{"formula": "Ru2PdAl3", "sg": "P4/mmm, no. 123", "xc": "r2SCAN meta-GGA", "electrons per atom (filled shells, Ru 4d)": 7.7, "band centre from the Fermi level (filled shells, Ru 4d) [eV]": -2.16, "electrons per atom (filled shells, Pd 4d)": 9.3, "band centre from the Fermi level (filled shells, Pd 4d) [eV]": -3.84, "electrons per atom (filled shells, Al 3p)": 2.0, "band centre from the Fermi level (filled shells, Al 3p) [eV]": -3.91}
{"formula": "La2Co2Ni", "sg": "C2/m, no. 12", "xc": "r2SCAN meta-GGA", "electrons per atom (filled shells, Ni 3d)": 8.8, "band centre from the Fermi level (filled shells, Ni 3d) [eV]": -2.08}
{"formula": "brandtite (Ca2Mn(AsO4)2·2H2O)", "xc": "r2SCAN+U", "electrons per atom (filled shells, As 4p)": 1.2, "band centre from the valence band top (filled shells, As 4p) [eV]": -5.65, "electrons per atom (filled shells, O 2p)": 5.1, "band centre from the valence band top (filled shells, O 2p) [eV]": -3.78}
{"formula": "ordered Ba0.5Ca0.5TcO4", "sg": "P-3m1, no. 164", "xc": "r2SCAN meta-GGA", "electrons per atom (filled shells, Ba 5p)": 5.9, "band centre from the valence band top (filled shells, Ba 5p) [eV]": -13.22, "electrons per atom (filled shells, Tc 4d)": 4.4, "band centre from the valence band top (filled shells, Tc 4d) [eV]": -6.65, "electrons per atom (filled shells, O 2p)": 4.8, "band centre from the valence band top (filled shells, O 2p) [eV]": -4.87}
{"formula": "MoSb4O12", "sg": "I4/mmm", "xc": "r2SCAN+U", "electrons per atom (filled shells, O 2p)": 5.0, "band centre from the valence band top (filled shells, O 2p) [eV]": -2.54}
{"formula": "La3Ni2Ru2P4", "sg": "P-3m1, no. 164", "xc": "r2SCAN meta-GGA", "electrons per atom (filled shells, Ru 4d)": 7.4, "band centre from the Fermi level (filled shells, Ru 4d) [eV]": -2.69, "electrons per atom (filled shells, P 3p)": 3.6, "band centre from the Fermi level (filled shells, P 3p) [eV]": -3.92}
{"formula": "CaNiRuGa2", "sg": "I-4m2", "xc": "r2SCAN meta-GGA", "electrons per atom (filled shells, Ni 3d)": 8.9, "band centre from the Fermi level (filled shells, Ni 3d) [eV]": -1.66, "electrons per atom (filled shells, Ru 4d)": 7.6, "band centre from the Fermi level (filled shells, Ru 4d) [eV]": -2.04, "electrons per atom (filled shells, Ga 4s)": 1.3, "band centre from the Fermi level (filled shells, Ga 4s) [eV]": -6.79}
{"formula": "C14H28N2O6", "sg": "P-1, no. 2", "xc": "r2SCAN+rVV10", "electrons per atom (filled shells, C 2p)": 2.8, "band centre from the valence band top (filled shells, C 2p) [eV]": -4.95, "electrons per atom (filled shells, H 1s)": 0.7, "band centre from the valence band top (filled shells, H 1s) [eV]": -5.21, "electrons per atom (filled shells, O 2p)": 4.7, "band centre from the valence band top (filled shells, O 2p) [eV]": -2.82}
{"formula": "Ba2HfTiO6", "sg": "P4mm", "xc": "r2SCAN meta-GGA", "electrons per atom (filled shells, O 2p)": 5.1, "band centre from the valence band top (filled shells, O 2p) [eV]": -2.00}
{"formula": "YTi3Fe8", "sg": "R3m, no. 160", "xc": "r2SCAN meta-GGA", "electrons per atom (filled shells, Y 4d)": 2.6, "band centre from the Fermi level (filled shells, Y 4d) [eV]": -2.42, "electrons per atom (filled shells, Ti 3d)": 2.9, "band centre from the Fermi level (filled shells, Ti 3d) [eV]": -1.96, "electrons per atom (filled shells, Fe 3d)": 6.8, "band centre from the Fermi level (filled shells, Fe 3d) [eV]": -2.61}
{"formula": "BiInSn2Te4", "sg": "I-4m2, no. 119", "xc": "r2SCAN+rVV10", "electrons per atom (filled shells, In 5p)": 1.5, "electrons per atom (filled shells, Sn 5s)": 1.9, "band centre from the Fermi level (filled shells, Sn 5s) [eV]": -6.51, "electrons per atom (filled shells, Sn 5p)": 2.0, "electrons per atom (filled shells, Te 5s)": 1.8, "band centre from the Fermi level (filled shells, Te 5s) [eV]": -11.57}
{"formula": "Fr2NaCeI6", "sg": "Fm-3m, no. 225", "xc": "r2SCAN+U", "electrons per atom (filled shells, Ce 5d)": 1.8, "electrons per atom (filled shells, Ce 4f)": 1.2, "band centre from the valence band top (filled shells, Ce 4f) [eV]": -0.11, "electrons per atom (filled shells, I 5p)": 5.5, "band centre from the valence band top (filled shells, I 5p) [eV]": -1.56}
{"formula": "ScCu2Ga2", "sg": "Immm", "xc": "r2SCAN meta-GGA", "electrons per atom (filled shells, Sc 3d)": 1.9, "band centre from the Fermi level (filled shells, Sc 3d) [eV]": -1.91, "electrons per atom (filled shells, Cu 3d)": 9.7, "band centre from the Fermi level (filled shells, Cu 3d) [eV]": -3.31, "electrons per atom (filled shells, Ga 4s)": 1.2, "band centre from the Fermi level (filled shells, Ga 4s) [eV]": -6.98}
{"formula": "Er(IO3)3·2H2O", "sg": "P-1", "xc": "r2SCAN+rVV10", "electrons per atom (filled shells, O 2p)": 4.9, "band centre from the valence band top (filled shells, O 2p) [eV]": -2.34}
{"formula": "Y5ScPd6", "sg": "Immm, no. 71", "xc": "r2SCAN meta-GGA", "electrons per atom (filled shells, Y 4d)": 2.0, "band centre from the Fermi level (filled shells, Y 4d) [eV]": -2.49, "electrons per atom (filled shells, Sc 3d)": 1.6, "band centre from the Fermi level (filled shells, Sc 3d) [eV]": -2.26, "electrons per atom (filled shells, Pd 4d)": 9.3, "band centre from the Fermi level (filled shells, Pd 4d) [eV]": -3.48}
{"formula": "Hf3Ti4Bi2", "sg": "C2/m, no. 12", "xc": "r2SCAN meta-GGA", "electrons per atom (filled shells, Bi 6p)": 3.6, "band centre from the Fermi level (filled shells, Bi 6p) [eV]": -3.88}
{"formula": "PbBiPuO6", "sg": "P-31c, no. 163", "xc": "r2SCAN+U", "electrons per atom (filled shells, O 2p)": 4.6, "band centre from the valence band top (filled shells, O 2p) [eV]": -2.35}
{"formula": "MnPd7Au4", "sg": "P-1", "xc": "r2SCAN meta-GGA", "electrons per atom (filled shells, Mn 3d)": 5.4, "band centre from the Fermi level (filled shells, Mn 3d) [eV]": -2.98, "electrons per atom (filled shells, Pd 4d)": 9.4, "band centre from the Fermi level (filled shells, Pd 4d) [eV]": -2.20, "electrons per atom (filled shells, Au 5d)": 9.7, "band centre from the Fermi level (filled shells, Au 5d) [eV]": -4.08}
{"formula": "SrIrPdGe2", "sg": "I-4m2", "xc": "r2SCAN meta-GGA", "electrons per atom (filled shells, Ge 4p)": 3.0, "band centre from the Fermi level (filled shells, Ge 4p) [eV]": -3.69}
{"formula": "ordered Cs0.25K0.25Na0.5Li3SiO4", "sg": "I4/m, no. 87", "xc": "r2SCAN meta-GGA", "electrons per atom (filled shells, O 2p)": 5.3, "band centre from the valence band top (filled shells, O 2p) [eV]": -1.83}
{"formula": "YFeRuP2", "sg": "I-4m2, no. 119", "xc": "r2SCAN meta-GGA", "electrons per atom (filled shells, Y 4d)": 2.2, "band centre from the Fermi level (filled shells, Y 4d) [eV]": -3.43, "electrons per atom (filled shells, Fe 3d)": 7.1, "band centre from the Fermi level (filled shells, Fe 3d) [eV]": -1.89, "electrons per atom (filled shells, Ru 4d)": 7.5, "band centre from the Fermi level (filled shells, Ru 4d) [eV]": -3.54}
{"formula": "TlGdSiSe4", "sg": "P21, no. 4", "xc": "r2SCAN+rVV10", "electrons per atom (filled shells, Si 3p)": 2.3, "electrons per atom (filled shells, Se 4p)": 4.5, "band centre from the valence band top (filled shells, Se 4p) [eV]": -1.94}
{"formula": "SrMnN3", "sg": "Cmcm, no. 63", "xc": "r2SCAN meta-GGA", "electrons per atom (filled shells, Mn 3d)": 5.4, "band centre from the Fermi level (filled shells, Mn 3d) [eV]": -3.09, "electrons per atom (filled shells, N 2p)": 3.8, "band centre from the Fermi level (filled shells, N 2p) [eV]": -5.33}
{"formula": "Gd2PtAl4Ge2", "sg": "I4/mmm, no. 139", "xc": "r2SCAN meta-GGA", "electrons per atom (filled shells, Al 3p)": 2.0, "band centre from the Fermi level (filled shells, Al 3p) [eV]": -4.61, "electrons per atom (filled shells, Ge 4s)": 1.3, "band centre from the Fermi level (filled shells, Ge 4s) [eV]": -9.02, "electrons per atom (filled shells, Ge 4p)": 3.0, "band centre from the Fermi level (filled shells, Ge 4p) [eV]": -3.18}